amorphous InGaZnO4, O atom (bonded to 2 In, 1 Ga and 1 Zn; 3.12 Å from the defect) at an O vacancy (charge 0; the missing O was bonded to 1 In, 1 Ga and 1 Zn; nearest metals Ga at 1.7 Å, Zn at 1.8 Å, In at 2.4 Å, Zn at 3.2 Å and In at 3.4 Å)
functional: r²SCAN
remark: not checked against measurements; a learned potential made the glass; with the core hole its sign may differ
O 1s binding energy shift without final-state effects, relative to the O average in the defect-free film: 0.01 eV
O 1s BE shift (initial state only, same atom, defective minus pristine): -0.18 eV